Simulation summary

Task: estimate the PBEsol result for In2CuPdAu2 (C2, no. 5).
Answer: volume per atom 17 A^3/atom

Task: estimate the PET-OMAD-S (machine-learned potential) result for alpha-elemental boron (under uniaxial strain of +1.5% in the [11-20] direction).
Answer: lattice thermal conductivity (κ_xx + κ_yy + κ_zz)/3 at room temperature 113.7 W/mK, phonon thermal conductivity perpendicular to the c-axis at room temperature 97.25 W/mK, c-axis phonon thermal conductivity κ_ph at room temperature 146.5 W/mK and directionally averaged lattice thermal conductivity at room temperature without isotope scattering 137.3 W/mK
As measured, unstrained B (rhombohedral, R-3m) has a thermal conductivity of 27 W/(m K) (298 K). As measured, unstrained B (β, R-3m) has a thermal conductivity of 27.6 W/(m K) (300 K). As measured, unstrained B (β-rhombohedral, R-3m) has a thermal conductivity of 27.4 W/(m K) (298 K).